Calculated properties

compound, functional, remark, thermodynamic threshold (T = 0 K) [eV]
gas-phase ion-pair formation e⁻ + SbH2(NEt2) → SbH(NEt2)⁺ + H⁻ + e⁻, ωB97M-V//ωB97X-D3(BJ), not checked against measurements, 8.47
gas-phase ion-pair formation e⁻ + SiI(NMe2) → SiI⁻ + NMe2⁺ (rearranged) + e⁻, ωB97M-V//ωB97X-D3(BJ), not checked against measurements, 8.30